{"formula": "a-GaZnO (Ga:Zn = 1:2)", "case": "Ga atom (bonded to 4 O; 3.92 Å from the defect) at an O vacancy with one H 2.6 Å away (charge -1; as H on metal; the missing O was bonded to 4 Zn; the metals nearest to the vacant site are Zn at 1.5 Å, Zn at 1.6 Å, Zn at 1.8 Å, Zn at 2.1 Å and Zn at 3.5 Å)", "xc": "HSE06 on r²SCAN geometries", "remark": "such values missed their lab check; a learned potential made the glass; metals trap two of the electrons, and in HSE06 such forms are almost never as stable as charge +1; the sign means little, as η is near 1", "⁷¹Ga quadrupolar coupling constant C_Q [MHz]": 13.5}